Computed values

crystal  space group  system  theory  remark  result
LiScS2  P3m1  +1% biaxial strain in the (0001) plane  PBE+D3(BJ)  -  atomic volume 21 A^3/atom
WMo  R-3m  -  DFT-PBE  -  E_form 0.4 eV/atom
BaSrHf2O6  Fm-3m  +0.8% biaxial strain in the (110) plane  DFT-PBEsol  -  atomic volume 14 A^3/atom
AlB2N3  Cm  -  rev-vdW-DF2  -  theoretical electronic band gap 2.8 eV
Ca2YNbO6  Cc  -  DFT-PBE  -  E_form -3.0 eV/atom
Hf2N2O  I4/mmm  -  DFT-PBEsol  doubtful  conduction-band effective mass 0.31 mₑ
magnesium metagermanate  Cm  -  MACE-MPA-0 (machine-learned potential)  -  lowest Γ-point phonon frequency excluding acoustic modes (imaginary reported as negative) 102.4 cm-1
LiMo3S6  P-3m1  at 1.5 GPa  PBE+D3(BJ)  -  atomic volume 16 A^3/atom
MgFeO3  R-3  uniaxial [0001] strain of -2%  DFT (LDA)  -  magnetic moment per atom 0.4 μB per atom
CoZnTe2  R3m  uniaxial [1-100] strain of +3%  MACE-MPA-0 (machine-learned potential)  -  strain-induced change in total energy 3.256 meV atom⁻¹; tension-positive uniaxial stress 1.377 GPa
In3Se2S  Cm  +3% biaxial strain in the (001) plane  PBE+D3(BJ)  -  strain-induced change in total energy 11.43 meV atom⁻¹; mean in-plane normal stress in the tension-positive convention 2.068 GPa
cubic perovskite lead(II) titanate  -  at 5 GPa  CHGNet 0.3.0 (machine-learned potential)  -  lowest Γ-point phonon frequency excluding acoustic modes (imaginary reported as negative) -195.3 cm-1